Calculated properties

According to DFT-r2SCAN, a (121) slab of tetragonal titanium phosphide Ti₃P (P4₂/n, No. 86) has a vacuum work function of 3.99 eV.
According to DFT-r2SCAN, a (10-10) slab of hexagonal titanium gallium nitride Ti₈Ga₄N (P6₃/mmc, No. 194) has a vacuum work function of 3.98 eV.
According to DFT-r2SCAN, a (001) slab of tetragonal Th₂Zr₂Ir intermetallic (I4/mmm, No. 139) has a vacuum work function of 3.73 eV.
According to DFT-r2SCAN, a (010) slab of cementite-type Pd₃P has a vacuum work function of 4.46 eV.
At the DFT-r2SCAN level, a (310) slab of tetragonal zirconium phosphide Zr₃P (I-4, No. 82) shows a vacuum work function of 3.79 eV.
At the DFT-r2SCAN level, a (10-12) slab of hexagonal zirconium telluride Zr₂Te (P6₃/mmc, No. 194) shows a vacuum work function of 3.77 eV.
According to DFT-r2SCAN, a (100) slab of orthorhombic Co₃Ni intermetallic (Pmma, No. 51) has a vacuum work function of 4.92 eV.
At the DFT-r2SCAN level, a (103) slab of monoclinic nickel titanium telluride NiTi₂Te₄ (C2/m, No. 12) shows a vacuum work function of 4.70 eV.
At the DFT-r2SCAN level, a (107) slab of tetragonal tantalum gallium nitride Ta₅Ga₂N (I4/mmm, No. 139) shows a vacuum work function of 4.68 eV.
According to DFT-r2SCAN, a (110) slab of tetragonal indium tin telluride InSnTe₂ (P4/mmm, No. 123) has a vacuum work function of 4.38 eV.
At the DFT-r2SCAN level, a (221) slab of orthorhombic ThNi₂RuBe₂ intermetallic (Cmmm, No. 65) (spin polarisation off) shows a vacuum work function of 3.88 eV.
At the DFT-r2SCAN level, a (100) slab of monoclinic copper indium titanium telluride CuInTiTe₃ (P2₁/m, No. 11) shows a vacuum work function of 4.02 eV.
At the DFT-r2SCAN level, a (10-1) slab of monoclinic technetium nitride Tc₄N (C2/m, No. 12) shows a vacuum work function of 4.85 eV.
According to DFT-r2SCAN, a (113) slab of orthorhombic vanadium boride V₅B₆ (Pmma, No. 51) has a vacuum work function of 4.65 eV.
At the DFT-r2SCAN level, a (10-10) slab of hexagonal zirconium nitride ZrN (P6₃/mmc, No. 194) shows a vacuum work function of 3.11 eV. Experiment gives ZrN (Fm-3m) a work function of 3.9 eV.
According to DFT-r2SCAN, a (310) slab of i-MAX Ga₃Mo₄Lu₂C₃ has a vacuum work function of 4.07 eV.
At the DFT-r2SCAN level, a (110) slab of tetragonal Ni₃P (spin polarisation off) shows a vacuum work function of 4.82 eV.
At the DFT-r2SCAN level, a (01-12) slab of rhombohedral Ni₃InSn intermetallic (R-3m, No. 166) (spin polarisation off) shows a vacuum work function of 4.63 eV.
At the DFT-r2SCAN level, a (331) slab of cubic TaW₃ intermetallic (Fm-3m, No. 225) shows a vacuum work function of 4.41 eV.
According to r²SCAN+rVV10, a (100) slab of B1 ScAs has a vacuum work function of 4.39 eV.
At the DFT-PBEsol level, a (113) slab of tetragonal LaErIr₂ intermetallic (P4/mmm, No. 123) shows a vacuum work function of 3.02 eV.
According to DFT-r2SCAN, a (110) slab of tetragonal manganese boride MnB (I4₁/amd, No. 141) has a vacuum work function of 4.82 eV.
At the DFT-r2SCAN level, the (210) surface of Y2InGe2 (P4/mbm) shows a vacuum work function of 3.91 eV.
At the DFT-r2SCAN level, a (100) slab of cubic ErPt₂ intermetallic (Fd-3m, No. 227) shows a vacuum work function of 3.72 eV.
According to DFT-r2SCAN, a (110) slab of orthorhombic Ga₃Ti₂Hf₂Lu₂N₃ (Cmc2₁, No. 36) has a vacuum work function of 3.30 eV.
According to DFT-r2SCAN, the (100) surface of TaB (Fm-3m) has a vacuum work function of 4.90 eV. Experiment gives TaB (Cmcm) a work function of 2.9 eV.
At the DFT-r2SCAN level, a (201) slab of orthorhombic HoCoNi₂Be₂ intermetallic (Cmmm, No. 65) shows a vacuum work function of 3.97 eV.
At the DFT-r2SCAN level, a (211) slab of orthorhombic erbium rhenium boride ErReB₄ (Pbam, No. 55) shows a vacuum work function of 4.23 eV.
At the DFT-r2SCAN level, a (100) slab of tetragonal zirconium rhenium silicide ZrReSi (P4₁22, No. 91) shows a vacuum work function of 4.46 eV.
According to DFT-PBEsol, a (112) slab of tetragonal magnesium palladium phosphide Mg₂Pd₅P₂ (P4/mmm, No. 123) has a vacuum work function of 4.66 eV.
At the DFT-r2SCAN level, a (210) slab of orthorhombic CoNi intermetallic (Pbcm, No. 57) shows a vacuum work function of 4.79 eV.
At the DFT-r2SCAN level, a (01-12) slab of rhombohedral tantalum cobalt boride Ta₃CoB₅ (R32, No. 155) (spin polarisation off) shows a vacuum work function of 4.28 eV.